GGA-PBEsol gives Ca6ZrO8 (Fm-3m) a lowest optical-branch frequency at the BZ center (negative for an imaginary mode) of 116.5 1/cm, a direction-averaged optical dielectric constant of 3.716, an average lattice thermal conductivity at 300 K of 6.906 W/mK, a lattice thermal conductivity (κxx + κyy + κzz)/3 at 300 K with one isotope per element of 6.970 W/mK, a n_avg (long-wavelength limit, mean over directions) of 1.928 and an optical birefringence (extraordinary minus ordinary) of 0.000. HISS predicts that Ta5Rh (Cmmm) has a D(E) averaged from about 0.2 eV below to about 0.2 eV above EF of 0.575 states/eV per atom. HSE predicts that Ba2CuAu (P63/mmc) has a volume of 39.2 Å^3/atom. MACE-MPA-0 (machine-learned potential) predicts that Ag3AlGa2O6 (C2/m) has an isotropic shear modulus μ (Hill approximation) of 59.62 GPa, a Hill-averaged Young's modulus of 157.2 GPa, a maximum phonon frequency at Γ (simulation cell) of 619.9 1/cm, an AgAlO2–AgGaO2 mixing energy (R-3m endmembers as reference) of 2.963 meV per atom, a ν (Hill average) of 0.318 and a longitudinal wave velocity of the polycrystalline aggregate of 5.796 km s⁻¹.